Computed values

| crystal | symmetry | functional | result |
|---|---|---|---|
| LiRuO3 | P21/m | GGA-PBEsol | isotropic shear modulus μ (Hill approximation) 26.31 GPa; Young's modulus (Voigt–Reuss–Hill average) 69.09 GPa; Poisson's ratio from the Hill-averaged bulk and shear moduli 0.313; polycrystalline P-wave velocity 4.642 km s⁻¹; v_t (polycrystal) 2.422 km s⁻¹; Debye temperature derived from elastic moduli 356.9 K |
| CrB-type HfAl | - | PET-OMAD-S (machine-learned potential) | isotropic shear modulus μ (Hill approximation) 82.46 GPa; Young's modulus (Voigt–Reuss–Hill average) 198.7 GPa; Poisson's ratio from the Hill-averaged bulk and shear moduli 0.205; polycrystalline P-wave velocity 4.914 km s⁻¹; v_t (polycrystal) 2.994 km s⁻¹; Debye temperature derived from elastic moduli 372.0 K |
| tetragonal Rb₂CsTeH | P4/mmm | PET-OMat-S (machine-learned potential) | isotropic shear modulus μ (Hill approximation) 8.80 GPa; Young's modulus (Voigt–Reuss–Hill average) 21.24 GPa; elastic stiffness constant C11 25.87 GPa; elastic stiffness constant C12 7.76 GPa; elastic stiffness constant C13 2.62 GPa; elastic stiffness constant C33 30.66 GPa |
| monoclinic PtBr₃I | C2/m | PET-OMAD-S+D3(BJ) (machine-learned potential) | isotropic shear modulus μ (Hill approximation) 17.79 GPa; Young's modulus (Voigt–Reuss–Hill average) 45.80 GPa; highest zone-center phonon frequency of the computed cell 221.8 cm^-1; Poisson's ratio from the Hill-averaged bulk and shear moduli 0.287 |
| rhombohedral CuCNTe | R3m | PET-OMAD-S (machine-learned potential) | isotropic shear modulus μ (Hill approximation) 12.98 GPa; Young's modulus (Voigt–Reuss–Hill average) 35.28 GPa; elastic stiffness constant C11 51.22 GPa; elastic stiffness constant C12 28.08 GPa; elastic stiffness constant C13 24.78 GPa; elastic stiffness constant C33 152.2 GPa |
| hexagonal intermetallic Ru₇Pt | P6̄m2 | PET-OMAD-S (machine-learned potential) | isotropic shear modulus μ (Hill approximation) 165.0 GPa; Young's modulus (Voigt–Reuss–Hill average) 421.1 GPa; elastic stiffness constant C11 557.0 GPa; elastic stiffness constant C12 185.2 GPa; elastic stiffness constant C13 188.8 GPa; elastic stiffness constant C33 577.3 GPa |
| Rb2H2S | C2/c | GGA-PBEsol | isotropic shear modulus μ (Hill approximation) 7.80 GPa; Young's modulus (Voigt–Reuss–Hill average) 20.46 GPa; Poisson's ratio from the Hill-averaged bulk and shear moduli 0.311; polycrystalline P-wave velocity 3.074 km s⁻¹; v_t (polycrystal) 1.610 km s⁻¹ |
| Ag2TiCrS4 | P2/m | MACE-MPA-0 (machine-learned potential) | isotropic shear modulus μ (Hill approximation) 18.56 GPa; Young's modulus (Voigt–Reuss–Hill average) 49.36 GPa; Poisson's ratio from the Hill-averaged bulk and shear moduli 0.330; polycrystalline P-wave velocity 3.952 km s⁻¹; v_t (polycrystal) 1.990 km s⁻¹; Debye temperature derived from elastic moduli 246.2 K |
| monoclinic CdHgSeS | Cc | MACE-MPA-0+D3(BJ) (machine-learned potential) | isotropic shear modulus μ (Hill approximation) 11.58 GPa; Young's modulus (Voigt–Reuss–Hill average) 32.22 GPa; highest zone-center phonon frequency of the computed cell 261.2 cm^-1; ΔE_mix vs. I4̄2d CdHgSe₂ and I4̄2d CdHgS₂ 0.890 meV/atom; Poisson's ratio from the Hill-averaged bulk and shear moduli 0.392; polycrystalline P-wave velocity 3.180 km s⁻¹ |
| rhombohedral SrMgSe₂ (strontium magnesium selenide) | R3̄m | PET-OMat-S (machine-learned potential) | isotropic shear modulus μ (Hill approximation) 26.71 GPa; Young's modulus (Voigt–Reuss–Hill average) 67.72 GPa; elastic stiffness constant C11 80.06 GPa; elastic stiffness constant C12 34.28 GPa; elastic stiffness constant C13 30.39 GPa; elastic stiffness constant C33 87.29 GPa |
| triclinic BaAu₂SiO₃Se | P1 | SevenNet-0 (machine-learned potential) | isotropic shear modulus μ (Hill approximation) 7.69 GPa; Young's modulus (Voigt–Reuss–Hill average) 20.45 GPa; Poisson's ratio from the Hill-averaged bulk and shear moduli 0.329; polycrystalline P-wave velocity 2.110 km s⁻¹; v_t (polycrystal) 1.065 km s⁻¹; Debye temperature derived from elastic moduli 128.8 K |
| hexagonal Lu₂O₂S | P6₃/mmc | PET-OMat-S+D3(BJ) (machine-learned potential) | isotropic shear modulus μ (Hill approximation) 72.87 GPa; Young's modulus (Voigt–Reuss–Hill average) 185.9 GPa; elastic stiffness constant C11 231.2 GPa; elastic stiffness constant C12 108.7 GPa; elastic stiffness constant C13 81.93 GPa; elastic stiffness constant C33 237.9 GPa |